Calculated properties

Task: estimate the TASK result for substitutional zinc (Zn_Hf) near the interface in an amorphous HfO$_2$-on-In$_3$GaZn$_2$O$_8$ stack, both layers amorphous (2.0 Å into the amorphous HfO2 from interface 1, at a site bonded to 8 O) (remark: one site in one model; shallow levels aren't counted; includes a wider rearrangement of the stack).
Answer: stable charge with the Fermi level at the VBM of amorphous In3GaZn2O8 2 e and stable charge with the Fermi level at the CBM of amorphous In3GaZn2O8 -2 e

Q: What does TASK give for N substituting for O, with H added, near the a-Al$_2$O$_3$/a-In$_3$GaZn$_2$O$_8$ interface (2.4 Å into the amorphous In3GaZn2O8 from interface 1) (remark: one site in one model; shallow levels aren't counted; the passivant doesn't stay bonded at the defect; includes a wider rearrangement of the stack; a more oxidized form may be more stable; its depth differs with its charge)?
A: The stable charge with the Fermi level at the VBM of amorphous In3GaZn2O8 is 6 e and the stable charge with the Fermi level at the CBM of amorphous In3GaZn2O8 is 0.00 e.